Formula; System; Functional; Remark; QTAIM charge of the reacting Si atom at the transition state [e]; QTAIM charge of the reacting Ru atom at the transition state [e]
amorphous SiO2 with 4.1 OH per nm²; "reaction O-[C4H12NSi]* + Ru(acac)3 → O-Ru(acac)2* + [C4H12NSi]acac (Ru(acac)3 = tris(acetylacetonato)ruthenium) at a full inhibitor layer of bis(dimethylamino)dimethylsilane (bound by SiMe2(NMe2)2 + H* → SiC4H12N* + C2H7N; 2.1 per nm²), less one molecule per cell,, 1.45 nm² cell"; r²SCAN+rVV10; "one patch of a glass that a learned potential made; the reference layer relaxed to a lower form; the slab has a lower form"; 3.12; 1.67